DFT results

Compound & Space group & Theory & Crystal density [g/cc] & E_hull (compound itself excluded from the hull) [meV atom⁻¹] & Density of states at the Fermi level [per eV per atom] \\
\hline
PrMg2Ni8Pd & R-3m & r2SCAN meta-GGA & 7.64 & 48 & 0.64 \\